DFT results

PET-OMat-S (machine-learned potential) predicts that ThRu2Ge2 [I4/mmm] (remark: without LO-TO splitting) has a top zone-centre optical mode of 279 1/cm.

DFT-PBE gives rutile WO2 (remark: without LO-TO splitting) a top zone-centre optical mode of 698 1/cm.